With r²SCAN+rVV10, we obtain for a Co-on-Cu substitution in CuAl7 (No. 123) (1 in every 4 substituted) a N(E) within ~0.4 eV of E_F of 0.356 states/eV per atom.
Calculations on Ba2SrCl6 (Immm) with HSE06 yield a calculated maximum gap around the Fermi energy of 6.805 eV and a calculated HOMO-LUMO energy gap ΔE_HL of 6.805 eV.
Calculations on a Mg-on-Ni substitution in Ni3In (No. 194) (1 in every 18 substituted) with HSE06 (remark: doubtful: the average over energy may be far from the value at the Fermi level itself, and can even change the other way) yield a N(E) within ~0.4 eV of E_F of 0.325 states/eV per atom.
Calculations on a neutral Au interstitial in Au2AgTe4 (C2/c) (28-atom cell, from the pure elements) with r²SCAN+D3(BJ) (remark: doubtful: it includes the strain energy of another functional's geometry) yield an energy of formation of 0.01 eV.
Calculations on a Cl-on-O substitution (5-fold site) in Ba2SmCu3O6 (No. 123) (1 in every 24 substituted) with MS-B86bl yield a maximum local spin moment of 5.019 μ_B.
With r2SCAN, we obtain for a (10-11)-oriented surface of MgMn2F6 (No. 148) (9.2 Å slab) a calculated electronic band gap of 3.19 eV.
With DD-PBE0, we obtain for a P-on-N substitution (6-fold site) in Mg3MnN3 (No. 63) (1 in every 12 substituted) a calculated maximum gap around the Fermi energy of 0.993 eV, a calculated HOMO-LUMO energy gap ΔE_HL of 0.993 eV, a net μ_spin per cell of 0.000 μ_B and a maximum local spin moment of 1.720 μ_B.
Calculations on Rb2BaSn2Se4 (No. 12) with WC (remark: doubtful: it includes the strain energy of another functional's geometry) yield a heat of formation of -1.05 eV atom⁻¹.
Calculations on Ti3SnC (No. 221) with HSEsol yield an atomic volume of 14.6 Å³ per atom.
Calculations on a slab model of the (11-20) surface of RbMgCrBr6 (approximately 10 Å thick, with Cl on the outermost Br sites) with HSE06 yield a total magnetic moment per atom of 0.33 μB per atom.
With r²SCAN+D4, we obtain for a (100)-oriented surface of Sr2Ag2In (No. 15) (10.2 Å slab) a N(E) within ~0.2 eV of E_F of 0.575 states/eV per atom.
With HSE06, we obtain for Al7P3As4 (No. 160) a calculated maximum gap around the Fermi energy of 2.062 eV and a calculated HOMO-LUMO energy gap ΔE_HL of 2.062 eV.
Calculations on MnGa (No. 166) with HISS yield a N(E) within ~0.4 eV of E_F of 0.388 states/eV per atom, a spin polarisation of the electronic states near the Fermi level of -34.54 % and a maximum local spin moment of 3.916 μ_B.
Calculations on MgTaRuIr (No. 216) with PET-OMAD-S (machine-learned potential) yield a lowest ω_opt(Γ) (< 0 if imaginary) of 155.6 1/cm.
Calculations on a (0001)-oriented surface of Ta2W3Mo2 (No. 166) (12.9 Å slab) with BLYP (remark: doubtful: it includes the strain energy of another functional's geometry) yield an E_surf of 3.06 J m-2.
With HSE06, we obtain for RuNi4Ga5 (No. 123) a N(E) within ~0.2 eV of E_F of 0.299 states/eV per atom.
Calculations on a neutral vacant Zn site in SrIr2Zn (No. 166) (supercell of 32 atoms) with optPBE-vdW yield a N(E) within ~0.4 eV of E_F of 0.782 states/eV per atom.
Calculations on a substitutional Mn atom in α-chromium metal (1 in every 32 substituted) with PBEsol (remark: doubtful) yield a N(E) within ~0.4 eV of E_F of 0.715 states/eV per atom, a net μ_spin per cell of 0.098 μ_B and a maximum local spin moment of 0.705 μ_B.
Calculations on a neutral Al-on-Ni antisite (next to 6 Al and 4 Ni) in CaNi5Al7 (Imm2) (26-atom cell) with MS0 yield a N(E) within ~0.4 eV of E_F of 0.368 states/eV per atom.
With WC, we obtain for a (110)-oriented surface of CsZnI3 (No. 12) (8.2 Å slab) a VBM depth below vacuum of 5.98 eV.
Calculations on Co4Pt5Ni (No. 123) with MACE-MPA-0 (machine-learned potential) yield an atomic volume of 13.5 Å³ per atom.
Calculations on a Fe-on-Mn substitution in MnAg3Se4 (No. 121) (1 in every 4 substituted) with r²SCAN+rVV10 (remark: doubtful: it includes the strain energy of another functional's geometry) yield a substitution energy of 0.62 eV.
Calculations on Mn2CoS5O (Cm) with rVV10 yield a heat of formation of -0.69 eV atom⁻¹.
Calculations on KV2Br5Cl (No. 8) with SevenNet-0 (machine-learned potential) yield an incompressibility of 15 GPa.